Calculated properties

a 5-layer stack of MoS2 in AbA BcB AbA BcB CbC stacking (stacking order: bottom → top, anions: uppercase) was studied in HSE06 on r2SCAN+rVV10 geometries (remark: not checked against measurements), where its E_VBM(Γ) − E_vac (top side) equals -5.775 eV, its contribution of layer 1 from the bottom to the valence band maximum equals 6 %, its contribution of layer 2 from the bottom to the valence band maximum equals 27 %, its contribution of layer 3 from the bottom to the valence band maximum equals 36 %, its contribution of layer 4 from the bottom to the valence band maximum equals 26 % and its contribution of layer 5 from the bottom to the valence band maximum equals 6 %.
Within r2SCAN+rVV10, a 5-layer stack of BN in Ab Bc Ab Ca Ab stacking (stacking order: bottom → top, anions: uppercase) (remark: not checked against measurements) is found to have a valence band maximum with respect to the top-side vacuum level, at 0.95 of the Γ→K distance of -6.019 eV, a contribution of layer 1 from the bottom to the valence band maximum of 0.00 %, a contribution of layer 2 from the bottom to the valence band maximum of 0.00 %, a contribution of layer 3 from the bottom to the valence band maximum of 7 %, a contribution of layer 4 from the bottom to the valence band maximum of 79 % and a contribution of layer 5 from the bottom to the valence band maximum of 14 %.